First-principles data

r²SCAN run on Ba4ScNb3O12 in Im-3m, neutral Nb vacancy, 40-atom cell finished: average outward displacement of the defect's nearest neighbors = 0.166 Å, maximum host-atom displacement = 0.226 Å